First-principles data

Compound, Space group, Theory, ⟨d⟩ from the Ga site to its 8 NNs [Å]
monoclinic IrGa, P2_1/c, r2SCAN, 2.636
monoclinic copper gallium ditelluride (CuGaTe2), Pm, rev-vdW-DF2, 2.835